Compound, Space group, System, Method, Remark, Result
RbScGaF7, Immm, -, mBEEF, doubtful, orientationally averaged effective hole mass (harmonic average) 5.507 m_0
Hf2 S7 Se1 Zr2, P3m1, +1% uniaxial strain parallel to [0001], rev-vdW-DF2, -, orientationally averaged effective hole mass (harmonic average) 0.297 m_0; energy relative to the unstrained structure 0.175 meV atom⁻¹; applied uniaxial stress (σ > 0 for tension) 0.361 GPa
chalcopyrite ZnSiAs2, I-42d, -, N12, -, orientationally averaged effective hole mass (harmonic average) 0.160 m_0
Fe1 Ga3, P4_2/mnm, -, r2SCAN meta-GGA, doubtful, orientationally averaged effective hole mass (harmonic average) 1.736 m_0